First-principles data

Q: What does r2SCAN+D3(BJ) give for the (010) surface of Cs2AuCdO (P21/m) (4.9 Å film)?
A: The ionization energy is 2.80 eV.

Task: estimate the r2SCAN+D3(BJ) result for a 2D form of monoclinic ZrS3 (zirconium trisulphide) (P2_1/m) (thickness of 2 layers).
Answer: ionization energy 6.28 eV

Task: estimate the r²SCAN result for a (11-20)-oriented film of FrZnBi (thickness ~9 Å, As replacing the outermost Bi atoms).
Answer: ionization energy 3.25 eV

Q: What does PBEsol give for the (11-20) facet of trigonal InGaAlAs3 (P3m1) (film thickness 6.2 Å)?
A: The ionization energy is 5.13 eV.